First-principles data

compound	space group	case	observed	functional	remark	work function Φ [eV]
ZrSeTe	P3m1	nanosheet, number of layers: 2	-	PBE+D3(BJ)	doubtful	5.00
Sn	Cmce	(001) surface, 9.7 Å film	Sn (β (white tin), I41/amd): work function = 4.3 eV (photoelectric)	DFT-r2SCAN	-	4.10
(110) AlCu2Au surface	Pmmm	6.6 Å slab	-	DFT-PBEsol	-	4.87
WGeSi	-	(110) surface slab, thickness ≈ 9 Å	-	SCAN	-	4.48
CoSi2	P-3m1	(11-20) surface, 7.0 Å film	CoSi2 (Fm-3m): work function = 4.4 eV (approximate mid-value of reported values)	DFT (LDA)	-	4.90
AgCuAl2	P-6m2	(11-20) surface, 5.7 Å film	-	r²SCAN+SOC	-	4.26
CaZn3O4	Amm2	(010) surface, 7.8 Å film	-	DFT-PBEsol	doubtful: the cell's symmetry or starting geometry may have kept it from a lower structure	5.36
TiVO4	Cmmm	(010) surface, 13.2 Å film	-	DFT-PBE	-	5.44